First-principles data

At the r2SCAN, without spin-orbit coupling, over all directions level, copper molybdenum oxide (Cu4Mo5O17) (No. 2) shows a mean electron effective mass of 4.67 m_e.

According to r2SCAN, without spin-orbit coupling, over all directions, CIPS (CuInP2S6) (Cc) has a mean electron effective mass of 0.37 m_e.

At the r²SCAN level, titanium(IV) carbonate (Ti(CO3)2) (No. 14) shows a mean electron effective mass of 1.01 m_e.

According to r2SCAN+rVV10, cubic barium stannate has a mean electron effective mass of 0.20 m_e. Experiment gives BaSnO3 (cubic perovskite, Pm-3m) an electron mass of 0.19 m_e (film, 1.6e+19 carriers per cm³, n-type, at or below this carrier density).

According to HSE06 with spin-orbit coupling where it matters, over all directions, praseodymium gallium oxide (Pr3GaO6) (No. 36) (remark: without spin-orbit coupling) has a mean electron effective mass of 0.49 m_e.

According to r2SCAN, without spin-orbit coupling, over all directions, strontium cerium nitride (SrCeN2) (No. 166) has a mean electron effective mass of 7.86 m_e.

According to r2SCAN+rVV10, copper magnesium indium telluride (CuMgInTe3) (No. 8) has a mean electron effective mass of 0.14 m_e.

At the r2SCAN+rVV10, without spin-orbit coupling, over all directions level, Ba16Sn7CS32 (No. 1) shows a mean electron effective mass of 0.58 m_e.